DFT results

BiCsRb [R3m] | r²SCAN + SOC | r2SCAN band gap with spin-orbit coupling 0.00 eV
Ag$_2$AsCs$_4$P [Amm2] | r²SCAN + SOC | r2SCAN band gap with spin-orbit coupling 1.20 eV
C$_{16}$H$_{17}$NSi [P2$_1$/m] | r²SCAN + SOC | r2SCAN band gap with spin-orbit coupling 3.08 eV
C$_{30}$H$_{18}$N$_6$O$_4$S$_{12}$ [P$\bar{1}$] | r²SCAN + SOC | r2SCAN band gap with spin-orbit coupling 0.40 eV
GeLi$_2$S$_4$Zr [P2/m] | r²SCAN + SOC | r2SCAN band gap with spin-orbit coupling 0.11 eV
AsSe$_6$Y$_3$ [Cmc2$_1$] | r²SCAN + SOC | r2SCAN band gap with spin-orbit coupling 1.23 eV
Ba3Pb(SO4)4 [Pm] | r²SCAN + SOC | r2SCAN band gap with spin-orbit coupling 4.59 eV
C$_7$H$_5$F$_2$NO [P2$_1$] | r²SCAN + SOC | r2SCAN band gap with spin-orbit coupling 3.99 eV
Cs2AuBr [P4/mmm] | r²SCAN + SOC | r2SCAN band gap with spin-orbit coupling 2.61 eV
C$_{15}$H$_{15}$F$_3$O [P2$_1$] | r²SCAN + SOC | r2SCAN band gap with spin-orbit coupling 3.83 eV
GeSbTe3 [R-3] | r²SCAN + SOC | r2SCAN band gap with spin-orbit coupling 0.21 eV
Tl2Ti(BO3)2 [R-3m] | r²SCAN + SOC | r2SCAN band gap with spin-orbit coupling 2.60 eV